crystal & functional & remark & E_m(Cl_Mo–V_Mo) along [001] [eV] & E_m(Cl_Mo–V_Mo) along [3-50] [eV] & Cl interstitial(cy) migration barrier along [001] [eV] & Cl interstitial(cy) migration barrier along [3-50] [eV] \\
\hline
Cl diffusion along the Σ17 (530)[001] symmetric tilt grain boundary in bcc Mo & r2SCAN & this method missed its lab check & 1.74 & 1.74 & 1.32 & 2.32 \\